Simulation summary

Al3RuCo4 [P4mm] by GGA-PBEsol => density of electronic states g(E) within roughly 0.2 eV on either side of the Fermi level 0.847 states/eV per atom, degree of spin polarisation around EF -38.91 %, largest local magnetic moment (spin contribution) 1.648 Bohr magnetons